First-principles data

compound & space group & theory & charge neutrality level (CNL) measured from the top of the valence band [eV] \\
\hline
ordered InBr0.5Cl0.5 & Amm2, orthorhombic & an estimate of the branch point (r2SCAN+rVV10) & -0.02 \\
ordered In0.75Ga0.25N & Pmn2_1, orthorhombic & an estimate of the branch point (r2SCAN) & 1.42 \\
PbGe15O32 & Cmmm, orthorhombic & an estimate of the branch point (r2SCAN) & 2.69 \\
PbHg3CdZn4Sn3O16 & P1, triclinic & an estimate of the branch point (r2SCAN) & 2.28 \\
Hg7CdInGa15O32 & R3m, rhombohedral & an estimate of the branch point (r2SCAN+rVV10) & 2.52 \\
MgAl2Te4 & Fd-3m & an estimate of the branch point (r2SCAN+rVV10) & 0.86 \\
tellurium trioxide & P321, trigonal & an estimate of the branch point (r2SCAN+rVV10) & 3.02 \\
Ba3Cd2As2F4 & I4/mmm, tetragonal & an estimate of the branch point (r2SCAN+rVV10) & -0.26 \\
CdIn3GeN5 & P21 & an estimate of the branch point (r2SCAN) & 1.48 \\
PbZn8Sn3O16 & P2 & an estimate of the branch point (r2SCAN) & 2.69 \\
Cd2SnGeN4 & I-4, tetragonal & an estimate of the branch point (r2SCAN) & 1.47 \\
ordered Hg0.5Cd0.5S & Pna2_1, orthorhombic & an estimate of the branch point (r2SCAN+rVV10) & 1.05 \\
Mg3Zn3In2N2S6 & Pca2_1, orthorhombic & an estimate of the branch point (r2SCAN) & 1.72 \\
BiMgZnInO6 & R3, rhombohedral & an estimate of the branch point (r2SCAN) & 2.83 \\
CdIn2GeN4 & Pmn2_1, orthorhombic & an estimate of the branch point (r2SCAN) & 1.57 \\
CdZnOS & Pca2_1, orthorhombic & an estimate of the branch point (r2SCAN) & 1.71 \\